HSE06+D3(BJ) predicts that interstitial H near the interface of amorphous Al2O3 on monolayer MoS2 (5.7 Å into the amorphous Al2O3 from interface 2, bonded to 1 O at charge +1, bonded to 2 Al at charge -1) (remark: one site in one model; one charge is only metastable; its depth differs with its charge; this method missed its lab check) has a thermodynamic charge transition level ε(+1/0) relative to the valence band maximum of monolayer MoS2 of 4.54 eV, a (+1/0) defect level below EC of 1L MoS2 of -2.42 eV, a thermodynamic charge-state transition energy (+1/0) measured from the valence band top of amorphous Al2O3 of 5.41 eV, a CTL (+1/0) depth below the a-Al2O3 CBM of 0.03 eV, a thermodynamic charge transition level ε(+1/-1) relative to the valence band maximum of monolayer MoS2 of 2.44 eV and a (+1/-1) defect level below EC of 1L MoS2 of -0.32 eV.